{"formula": "tantalum arsenide (112)", "sg": "I4_1md", "xc": "r²SCAN+rVV10", "γ_surf [J/m2]": 2.29}
{"formula": "MnNiZn", "sg": "I4mm", "case": "(001) surface", "xc": "RPBE", "adsorption energy of atomic carbon at the GGA-RPBE level [eV]": 1.50, "adsorption energy of atomic oxygen at the GGA-RPBE level [eV]": -0.16, "RPBE adsorption energy difference E_ads(C) − E_ads(O) [eV]": 1.66}
{"formula": "Cu2O, doped with 10^15.1 cm⁻³ Li, grown at 630 °C with anion share 1", "xc": "HSE06 defect energies in mass-action equilibrium", "remark": "an upper limit", "log10 of the compensating charge density in e/cm³": 12}
{"formula": "K5Ir4Zn2As6", "sg": "I4/mmm", "xc": "r²SCAN+rVV10", "ρ [g/cm³]": 6.75, "energy above the lowest-energy combination of other phases [meV/atom]": 65, "cohesive energy of the solid [eV per atom]": 3.80, "DOS at the Fermi level [per eV per atom]": 0.34}
{"formula": "Sr4NTe2F", "sg": "P4mm", "xc": "r²SCAN+rVV10", "magnetization M [Bohr magnetons per atom]": 0.00}
{"formula": "jadeite (NaAlSi2O6)", "xc": "r²SCAN", "magnetization M [Bohr magnetons per atom]": 0.00}
{"formula": "BaSrIr (331)", "sg": "F-43m", "xc": "PBE", "γ_surf [J/m2]": 0.46}
{"formula": "wurtzite-kesterite Cu2ZnGeO4", "xc": "HSE06+D3", "calculated direct band gap [eV]": 1.15, "ρ [g/cm³]": 5.86, "energy above the lowest-energy combination of other phases [meV/atom]": 136}
{"formula": "terbium dialuminide", "sg": "Fd-3m", "xc": "r²SCAN", "mean atomic volume [A^3/atom]": 20.2}
{"formula": "CuZnS2", "sg": "P3m1", "xc": "r²SCAN", "mean atomic volume [A^3/atom]": 18.3}
{"formula": "C15 MgCu2 (100)", "xc": "PBE", "γ_surf [J/m2]": 1.29}
{"formula": "W5Ga2C4", "sg": "P-6m2", "xc": "r²SCAN", "ΔHf [eV per atom]": -0.09}
{"formula": "K4PbF6", "sg": "R-3c", "case": "compare: mixture", "xc": "PBEsol", "volume calculated with the PBEsol functional [A^3/atom]": 19.46, "energy of formation ΔEf (GGA-PBEsol) [eV per atom]": -2.566}
{"formula": "⅔ H + ⅓ Br on Si(111) at +0.5% strain", "xc": "VASP (PBE)", "remark": "counted from the hydrogen-terminated face", "surface stress change [N/m]": -0.0774}
{"formula": "Sr2PdAg", "sg": "Amm2", "xc": "r²SCAN", "calculated E_gap [eV]": 0.00}
{"formula": "YIr (010)", "sg": "Cmcm", "xc": "r²SCAN+rVV10", "electron work function [eV]": 3.37}